When BaB2S4 in Cc is calculated with HSE06, the computed least direct gap is 4.00 eV.
When ScNiSi in C2/m is calculated with r2SCAN, the computed band gap is 0.00 eV.
When WReRuGa in F-43m is calculated with PBE, the formation energy is -0.04 eV/atom.
When vacancy-ordered double perovskite Rb2SnBr6 in Fm-3m is calculated with r²SCAN+rVV10, the volume is 33.0 Å³/atom.